DFT results

Within DFT-HSE06, Ir4Ga3Si (space group P4/mmm) is found to have a theoretical band gap of 0.00 eV.

Within SCAN, PbMgSSe (space group R3m) is found to have a theoretical band gap of 1.07 eV.

CuIn4AlS8 (space group P-42m) was studied in DFT-HSE06, where its theoretical band gap equals 1.73 eV.

Within PBEsol+DMFT, LaFe2SbAs (space group Cmcm) is found to have a theoretical band gap of 0.00 eV.